Computed values

## SrRh2O6 in P-31m
DFT (PBEsol) results
remark: doubtful
volume: 13.5 Å3/atom